| formula | space group | case | method | remark | result |
|---|---|---|---|---|---|
| amorphous In-Ga mixed oxide with a molar In-to-Ga ratio of 2:1 | - | In atom (bonded to 5 O; 3.82 Å from the defect) at interstitial H (charge +1; as a hydroxyl; nearest metals Ga at 2.4 Å, In at 2.6 Å, Ga at 2.9 Å, In at 2.9 Å and In at 3.1 Å) | HSE06 on r²SCAN geometries | such values missed their lab check, which had only other elements; a learned potential made the glass | ¹¹⁵In NMR quadrupolar coupling parameter C_Q 177 MHz |
| cubic Ni$_3$Si | Pm-3m, No. 221 | substitutional ruthenium impurity at the silicon site (Ru$_{\mathrm{Si}}$), rich limits from the elemental reference phases or the onset of spontaneous vacancy formation, neglecting secondary compound phases | r²SCAN | not checked against measurements | Ru impurity formation energy in the Ni-rich limit, referenced to bulk Ru 1.35 eV; Ru impurity formation energy in the Si-rich limit, referenced to bulk Ru 3.09 eV |
| silicon adatom on tungsten (100) | - | - | transition-state theory on PBEsol with r²SCAN+rVV10's prefactor | the same calculation in r2SCAN+rVV10 missed its lab check on barriers | Γ$_{hop}$ per path in the easiest direction at 25 °C 7.2e-23 s⁻¹; Γ$_{hop}$ per path in the easiest direction at 100 °C 8.2e-16 s⁻¹; Γ$_{hop}$ per path in the easiest direction at 250 °C 9.2e-08 s⁻¹; Γ$_{hop}$ per path in the easiest direction at 400 °C 0.0027 s⁻¹ |
| amorphous 2:3:1 indium-gallium-zinc oxide | - | O atom (bonded to 1 In, 1 Ga and 1 Zn; 3.39 Å from the defect) at an O vacancy with one H 3.0 Å away (charge -1; as H on metal; the missing O was bonded to 2 Ga and 1 Zn; the metals nearest to the vacant site are Zn at 1.8 Å, In at 2.0 Å, In at 2.5 Å, Ga at 3.3 Å and Ga at 3.5 Å) | LAK on r²SCAN geometries | such values missed their lab check; a learned potential made the glass; metals trap two of the electrons, and in HSE06 such forms are almost never as stable as charge +1; includes a lasting rearrangement of the glass | ¹⁷O QCC (C_Q) 4.64 MHz |